## Zr6O [P-31m], (20-21) surface
r2SCAN results
surface energy: 1.9 J/m2

## Ca3Fe3N5 [P-1]
r2SCAN results
net magnetic moment: 0.0 μB/atom

## BaLaCuTe₃ [Cmcm, No. 63]
HSE06 results
computed least direct gap: 1.67 eV
computed band gap with spin-orbit coupling: 1.16 eV

## chalcopyrite ZnGeP₂ [I4̄2d, No. 122]
HSE06 results
computed least direct gap: 2.04 eV
expt.: smallest direct gap 2.34 eV (300 K, reflectance spectra)

## ErWC₂ [Pnma, No. 62], (101) face
r2SCAN results
surface energy: 2.1 J/m2

## Ca3In2Ge3O12 [Ia-3d], start: r²SCAN
G0W0@r2SCAN results
least direct gap by G0W0 from r2SCAN: 5.44 eV
excess of the least direct gap over the band gap by G0W0 from r2SCAN: 0.00 eV

## KCuTe [P6₃/mmc, No. 194]
HSE06 results
formation energy: -0.8 eV/atom

## Pb₂CdO₂Cl₂ [C2/m, No. 12]
r2SCAN+rVV10 results
bulk modulus: 36 GPa

## Cu₃PSe₂S₂ [Pmn2₁, No. 31], (210) face
r2SCAN results
surface energy: 0.3 J/m2

## Ca₂CrMoO₆ [C2/m, No. 12]
r2SCAN+U results
net magnetic moment: 0.0 μB/atom

## γ′-Ni₃Al
r2SCAN results
net magnetic moment: 0.2 μB/atom
expt.: saturation moment per atom 0.0563 μB (magnetization measurement)

## KF [Fm3̄m, No. 225]
DD-r2SCANH results
computed band gap: 12.3 eV
expt.: band gap 11.0 eV (NaCl structure, approximate value)

## TaCuGa₂ [P4/mmm, No. 123]
r2SCAN results
elongation of the equilibrium shape: 1.11
flatness of the equilibrium shape: 1
mean surface energy of the equilibrium shape: 1.65 J/m²
formation energy of a 5 nm particle: -0.008 eV per atom
sphericity of the equilibrium shape: 0.93

## MgHgSe₂ [I4̄2d, No. 122]
the study of doping limits (r2SCAN+rVV10, against HSE06's band edges) results
p-type doping limit above the valence-band top: 0.30 eV
n-type doping limit below the conduction-band bottom: -0.20 eV

## Sr2CuF6 [Cmce]
r2SCAN+rVV10 results
shear modulus: 32 GPa
Young's modulus: 83 GPa

## La₉In₄ [I4/m, No. 87], (101) face
r2SCAN results
work function: 2.7 eV